Computed values

compound, symmetry, system, functional, energy relative to the unstrained cell [meV/atom], "mean in-plane stress, positive in tension [GPa]"
tetragonal NaZnAs, P4/nmm, +2.25% isotropic strain within the (001) plane, PBE, 5.398, 1.811